Within TM, a neutral Mg antisite on the Ag site (Mg_{Ag}) in rhombohedral Mg4Ag3 (space group R-3, No. 148) (supercell of 28 atoms, under silver-rich conditions) (remark: doubtful: it includes the strain energy of another functional's geometry) is found to have a ΔEf of 0.63 eV.